1. Ru<sub>3</sub>Co<sub>3</sub>Rh<sub>2</sub> in Pmm2, no. 25: BEEF-vdW (remark: doubtful: it includes the strain energy of another functional's geometry) formation energy 0.08 eV per atom
2. monoclinic gallium sesquisulfide in Cc, no. 9: PET-OMat-S+D3(BJ) (machine-learned potential) formation energy -0.77 eV per atom [experiment: formation enthalpy -122.8 kcal/mol (298 K)]
3. Hf3ZrC2Sn2 in P3m1: r²SCAN+D3(BJ)-ATM (remark: doubtful: it includes the strain energy of another functional's geometry) formation energy -0.90 eV per atom
4. Sn<sub>2</sub>ZnO<sub>3</sub> in Pmmn, no. 59: r2SCAN (remark: doubtful: it includes the strain energy of another functional's geometry) formation energy -1.35 eV per atom
5. Y<sub>2</sub>Ta<sub>3</sub>NbGe<sub>4</sub> in C222, no. 21: PET-OMAD-S (machine-learned potential) formation energy -0.60 eV per atom
6. Co<sub>2</sub>NiTe<sub>6</sub> in P-31m, no. 162: LDA formation energy -0.28 eV per atom
7. Sr<sub>5</sub>SSe<sub>4</sub> in I4/mmm, no. 139: r²SCAN+SOC formation energy -2.39 eV per atom
8. dihafnium silicide (Hf<sub>2</sub>Si) in P-62m, no. 189: vdW-DF2 (remark: doubtful: it includes the strain energy of another functional's geometry) formation energy -0.45 eV per atom [experiment: Hf2Si (I4/mcm): formation enthalpy -188.3 kJ/mol]
9. Nb6WCN6 in #156: PBEsol formation energy -1.14 eV per atom
10. Zn<sub>2</sub>Ga<sub>2</sub>Al<sub>3</sub> in C2/m, no. 12: LDA (remark: doubtful: it includes the strain energy of another functional's geometry) formation energy 0.04 eV per atom
11. Ga<sub>3</sub>Al<sub>2</sub>N<sub>2</sub>Sb<sub>3</sub> in Cm, no. 8: PBEsol formation energy -0.02 eV per atom
12. Ir<sub>2</sub>Co<sub>4</sub>Pt in Imm2, no. 44: r2SCAN (remark: doubtful: it includes the strain energy of another functional's geometry) formation energy 0.04 eV per atom
13. Zr<sub>3</sub>Ni<sub>2</sub>Si<sub>4</sub> in C2/m, no. 12: HSE06 (remark: doubtful: it includes the strain energy of another functional's geometry) formation energy -0.93 eV per atom
14. BaSrIn2I6 in R3: LDA formation energy -1.47 eV per atom
15. IrRh<sub>2</sub>Pt in R-3m, no. 166: r2SCAN formation energy -0.03 eV per atom
16. ScCu2Al3 in P6/mmm: r2SCAN formation energy -0.39 eV per atom
17. Rb<sub>4</sub>K<sub>4</sub>Ag<sub>4</sub>AsP<sub>3</sub> in Cm, no. 8: HSE06 formation energy -0.37 eV per atom
18. MoSiGe in P3<sub>2</sub>12, no. 153: r2SCAN formation energy -0.21 eV per atom
19. Sn5Se5S in C2/m: r²SCAN-L (remark: doubtful: it includes the strain energy of another functional's geometry) formation energy -0.38 eV per atom
20. Ba<sub>3</sub>LaO<sub>4</sub> in C2/m, no. 12: PBEsol formation energy -2.72 eV per atom
21. HfZrTi<sub>2</sub>Te<sub>8</sub> in C2/m, no. 12: HSE06+D3(BJ) (remark: doubtful: it includes the strain energy of another functional's geometry) formation energy -0.88 eV per atom
22. Sc<sub>4</sub>C<sub>2</sub>SSe in P-6m2, no. 187: MACE-MPA-0 (machine-learned potential) formation energy -1.28 eV per atom
23. MgAlGaO<sub>4</sub> in Imma, no. 74: SevenNet-l3i5 (machine-learned potential) formation energy -2.55 eV per atom
24. Au<sub>6</sub>Cu<sub>5</sub> in Immm, no. 71: r2SCAN formation energy -0.02 eV per atom